Crystal; Symmetry; Theory; Result; experiment
Ta6V3O11; P-3m1, #164; r²SCAN+U; "density 10.23 g/cm³; formation energy ΔEcp relative to the most competing phases 77 meV per atom"; -
PbHfS3; Pnma, #62; r²SCAN+rVV10; "density 7.02 g/cm³; formation energy ΔEcp relative to the most competing phases 38 meV per atom; cohesive energy per atom 5.14 eV per atom"; density = 6.84 g/cm³ (orthorhombic, X-ray density)
Nd2(XeF2)5(AsF6)6; C2/m, #12; r²SCAN+rVV10; "density 3.90 g/cm³; formation energy ΔEcp relative to the most competing phases -17 meV per atom"; -
CaSc2O4; Imma; r2SCAN meta-GGA; "density 3.49 g/cm³; cohesive energy per atom 6.62 eV per atom"; CaSc2O4 (Pnma): density = 3.89 g/cm³
ordered Hg0.5Cd0.5S; P-4m2, #115; r²SCAN+rVV10; "density 6.19 g/cm³; formation energy ΔEcp relative to the most competing phases 26 meV per atom; cohesive energy per atom 2.54 eV per atom"; -
Re4Os4Ge3Si10; C2/c; r2SCAN meta-GGA; "density 11.19 g/cm³; formation energy ΔEcp relative to the most competing phases 52 meV per atom; cohesive energy per atom 6.05 eV per atom"; -
Fe2Cr3O12; P2_1/c, #14; r2SCAN meta-GGA; "density 3.15 g/cm³; formation energy ΔEcp relative to the most competing phases -47 meV per atom; cohesive energy per atom 4.90 eV per atom"; -
Cs2AgTaTe4; Fddd, #70; r²SCAN+rVV10; "density 5.49 g/cm³; formation energy ΔEcp relative to the most competing phases -1 meV per atom; cohesive energy per atom 3.67 eV per atom"; -
Th6AsS4; C2/m; r2SCAN meta-GGA; "density 9.33 g/cm³; formation energy ΔEcp relative to the most competing phases 73 meV per atom; cohesive energy per atom 6.28 eV per atom; density of states at the Fermi level 0.52 per eV per atom"; -
PbVO3; Pnma, #62; r²SCAN+U; "density 6.30 g/cm³; formation energy ΔEcp relative to the most competing phases 23 meV per atom"; -
Ta2Ir2InSb; I-42d, #122; r2SCAN meta-GGA; "density 13.74 g/cm³; formation energy ΔEcp relative to the most competing phases -40 meV per atom; cohesive energy per atom 6.38 eV per atom"; -
Cu2SCl; I-42d, #122; r2SCAN meta-GGA; "density 4.34 g/cm³; formation energy ΔEcp relative to the most competing phases 11 meV per atom; cohesive energy per atom 3.46 eV per atom; density of states at the Fermi level 0.86 per eV per atom"; -
CaCo6O12; C2/m, #12; r²SCAN+U; "density 4.38 g/cm³; formation energy ΔEcp relative to the most competing phases 90 meV per atom"; -
HfTa4MoAs6; P3m1; r2SCAN meta-GGA; "density 11.45 g/cm³; formation energy ΔEcp relative to the most competing phases 31 meV per atom; cohesive energy per atom 5.72 eV per atom; density of states at the Fermi level 0.20 per eV per atom"; -
LiPd2Ga; P63/mmc; r2SCAN meta-GGA; "density 7.60 g/cm³; formation energy ΔEcp relative to the most competing phases 188 meV per atom; cohesive energy per atom 3.67 eV per atom; density of states at the Fermi level 0.30 per eV per atom"; -
cubic perovskite cesium magnesium fluoride; -; r2SCAN meta-GGA; "density 4.82 g/cm³; formation energy ΔEcp relative to the most competing phases 48 meV per atom; cohesive energy per atom 4.46 eV per atom"; -